First-principles data

Crystal; System; Functional; Remark; ¹⁷O quadrupole coupling C_Q (eQV_zz/h) [MHz]
low-density amorphous structure of InGaZnO4 at 4.75 grams per cubic centimetre; "O atom (bonded to 2 In and 1 Ga; 3.64 Å from the defect) at an O vacancy (charge +2; the missing O was bonded to 1 In and 1 Ga; nearest metals In at 2.4 Å, Ga at 2.5 Å, In at 3.0 Å, Ga at 3.3 Å and Zn at 3.3 Å)"; HSE06 on r²SCAN geometries; "such values missed their lab check; a learned potential made the glass; includes a lasting rearrangement of the glass"; 5.62